Computed values

DFT (PBEsol) run on trigonal Na2MoF6 (P-31m) finished: net magnetic moment = 0.22 μB per atom